Simulation summary

According to DFT (r2SCAN), a B<sub>Ge</sub>-P<sub>Ge</sub> pair in zincblende SiGe (an ordered alloy, charge 0, Cs symmetry, local vibrational mode: the 8th highest of 10, in a phonon gap) has a largest single-atom fractional contribution to the mode kinetic energy among the 3 Si neighbors 2.10 Å away from the B of the defect of 0.28, a fraction of the mode's kinetic energy on a Si atom 2.10 Å from the defect's B atom (2nd largest fraction among 3 such atoms) of 0.16, a KE(defect B)/KE(mode) of 0.13, a fraction of the mode's kinetic energy on a nearby Ge atom of 0.06, a mode KE fraction on one Si at 2.10 Å from defect B (3rd highest of 3 values) of 0.04 and a kinetic energy distribution (KED) fraction for one silicon atom 2.12 Å from the defect's boron of 0.03. At the PBEsol on HSE06 geometries level, Au on Si's site next to Bi on Si's site in diamond cubic Si [Fd-3m] (charge +1, spin 3/2, about C3v symmetry, nucleus: Au with 3 Si at 2.41 Å and 1 Bi at 2.75 Å, part of the defect and with the most spin) (remark: transition-metal guests' couplings missed their lab check; the ground state is unsure; not a gapped ground state in this method; the orbital term is left out, and may be large) shows a ¹⁹⁷Au isotropic hyperfine coupling constant of 19.7 MHz and a gold-197 anisotropic hf parameter b (A∥ = a + 2b) of -3.82 MHz.